hcp aluminum (space group P63/mmc), neutral interstitial O (O(i)), supercell size: 36 atoms, reference: pure elements / MACE-MPA-0 (machine-learned potential) / energy of formation -3.92 eV